First-principles data

Formula	Symmetry	System	Functional	Largest long-lived d-shell local moment in the paramagnetic state [Bohr magnetons]	Maximum instantaneous local moment of a d shell [Bohr magnetons]	Mass enhancement factor
MgMoBr6	R-3	-	PBEsol+DMFT	1.873	2.372	2.894
hexagonal Nb2PbC	#194	on the lattice of Nb2GaC	PBEsol+DMFT	0.081	1.696	1.067